{"compound": "Ge7IrTe16", "space_group": "I-4", "method": "r²SCAN+rVV10", "magnetization M [μB/atom]": 0.0}
{"compound": "NiB₄", "space_group": "R-3m", "method": "r²SCAN+rVV10", "magnetization M [μB/atom]": 0.0}
{"compound": "dolomite-type SrSnB₂O₆", "method": "r²SCAN+rVV10", "magnetization M [μB/atom]": 0.0}
{"compound": "double perovskite strontium yttrium ruthenate", "method": "r²SCAN", "magnetization M [μB/atom]": 0.0}